When ordered KCl$_{0.5}$Br$_{0.5}$ [C2/m] (under +6.75% shear between [100] and [010]) is calculated with r2SCAN meta-GGA, the m$_e$* is 0.42 m_e.

We ran revPBE on HgLaNiSi [Cmmm] (-1% equibiaxial strain in (001)) and found that its DOS near E$_F$ (about ±0.2 eV) is 0.667 states/eV per atom.